Rb2AuI in No. 166 / DFT-PBEsol (remark: doubtful) / electron effective mass 0.49 m_e
CsKNaSb in P-3m1 / DFT (LDA) / electron effective mass 0.14 m_e